Calculated properties

Gd<sub>Th</sub> in tetragonal B<sub>4</sub>Rh<sub>4</sub>Th (space group P4<sub>2</sub>/nmc) (substitution level 1/4) was studied in HSEsol, where its density of states within about 0.4 eV of the Fermi level equals 0.304 states/eV per atom, its spin polarisation near the Fermi level equals -0.36 %, its net spin moment of the cell equals 7.072 μB and its largest spin moment on one atom equals 7.064 μB.
Within GGA-PBEsol, Hf<sub>Ti</sub> (next to 4 Cu and 4 Ru) in orthorhombic CuRu<sub>3</sub>Ti<sub>4</sub> (space group Pmmm) (substitution level 1/16) is found to have a density of states within about 0.4 eV of the Fermi level of 0.599 states/eV per atom.
Mn<sub>Cu</sub> in tetragonal CuO (space group P4<sub>2</sub>/mmc) (substitution level 1/16) was studied in GGA-PBEsol (remark: doubtful: the cells may be in different spin or electronic states, so their differences needn't come from the stated change), where its density of states within about 0.4 eV of the Fermi level equals 0.572 states/eV per atom.
Within r2SCAN+SOC, neutral v<sub>Pt</sub> in hexagonal GePt<sub>2</sub>Y (space group P6<sub>3</sub>/mmc) (32 atoms/cell) is found to have a density of states within about 0.4 eV of the Fermi level of 0.394 states/eV per atom.
Neutral antisite vanadium on the hafnium sublattice (site 2 of 3) in trigonal As<sub>2</sub>C<sub>2</sub>Hf<sub>3</sub>V (space group P3m1) (32 atoms/cell) was studied in HSE, where its density of states within about 0.4 eV of the Fermi level equals 0.327 states/eV per atom.
Within TM, Ta<sub>Ti</sub> in tetragonal SnTi<sub>2</sub>Zn (space group I4/mmm) (substitution level 1/18) is found to have a density of states within about 0.4 eV of the Fermi level of 0.754 states/eV per atom.
Neutral B<sub>i</sub> in monoclinic C<sub>6</sub>NbZr<sub>5</sub> (space group C2/m) (36 atoms/cell) was studied in r²SCAN, where its density of states within about 0.4 eV of the Fermi level equals 0.210 states/eV per atom.
A neutral Pt interstitial in Sc6PtSn2 (space group P31m) (27-atom cell) was studied in HSE, where its density of states within about 0.4 eV of the Fermi level equals 0.709 states/eV per atom.
A neutral Al vacancy (site 3 of 3) in NbRu5NiAl5 (space group I-4m2) (24-atom cell) was studied in r²SCAN, where its density of states within about 0.4 eV of the Fermi level equals 0.586 states/eV per atom.
Neutral Co<sub>Ir</sub> in cubic CoIrSc<sub>2</sub> (space group Fm-3m) (32 atoms/cell) was studied in HSE, where its density of states within about 0.4 eV of the Fermi level equals 0.357 states/eV per atom, its spin polarisation near the Fermi level equals -15.95 %, its net spin moment of the cell equals 3.084 μB and its largest spin moment on one atom equals 1.579 μB.
Neutral v<sub>Ta</sub> in tetragonal Ge<sub>2</sub>TaTi<sub>2</sub> (space group P4/mbm) (30 atoms/cell) was studied in GGA-PBEsol, where its density of states within about 0.4 eV of the Fermi level equals 0.595 states/eV per atom.
Within r²SCAN, Hf<sub>In</sub> in fluorite-type AuIn<sub>2</sub> (x_Hf = 6.25%) is found to have a density of states within about 0.4 eV of the Fermi level of 0.359 states/eV per atom.
Ni<sub>Cu</sub> in cubic Cu<sub>4</sub>InSc (space group F-43m) (substitution level 1/16) was studied in r²SCAN, where its density of states within about 0.4 eV of the Fermi level equals 0.366 states/eV per atom.
Within r2SCAN+D3(BJ), hexagonal InN<sub>2</sub>Ti<sub>3</sub> (space group P6<sub>3</sub>/mmc) is found to have a density of states within about 0.4 eV of the Fermi level of 0.501 states/eV per atom.
tetragonal AlPtY<sub>2</sub> (space group P4/mmm) was studied in HSE, where its density of states within about 0.4 eV of the Fermi level equals 0.359 states/eV per atom.
Within GGA-PBEsol, neutral v<sub>Al</sub> (site 2 of 3) in monoclinic Al<sub>3</sub>CoNi<sub>3</sub>Pt (space group Pm) (24 atoms/cell) is found to have a density of states within about 0.4 eV of the Fermi level of 0.740 states/eV per atom.